Simulation summary

clean Si(001)-2×1, reaction NH3(g) → NH2* + H* (dissociative adsorption) at neighbouring atoms of two dimers in one row (bare Si and bare Si), 2.36 nm² cell by transition-state theory on HSE06-D3(BJ)//r2SCAN+rVV10 (remark: r2SCAN+rVV10 missed its lab check on barriers; the path was followed in a higher electronic state) => log10(rate/s⁻¹) per free site from the gas at 1 Torr, 600 °C 4.5, log10(rate/s⁻¹) per free site from the gas at 1 Torr, 800 °C 4.1, log10(rate/s⁻¹) per free site from the gas at 1 Torr, 1000 °C 3.9, log10(k/s⁻¹) from the adsorbed state at 400 °C 4.6, log10(k/s⁻¹) from the adsorbed state at 600 °C 6.4, log10(k/s⁻¹) from the adsorbed state at 800 °C 7.5